Calculated properties

Crystal & System & Functional & Remark & Transition level above valence band of orthorhombic HfO2 (+1/0) [eV] & Transition level above valence band of orthorhombic HfO2 (0/-1) [eV] \\
\hline
(V_O + H) near the interface of amorphous SiO$_2$ with overlying orthorhombic HfO$_2$(100) & offset 0.7 Å from interface no. 1 toward the interior of the orthorhombic HfO$_2$ & TASK & one site in one model; a metastable level in HSE06; the same calculation in HSE06 missed its lab check & 5.28 & 5.22 \\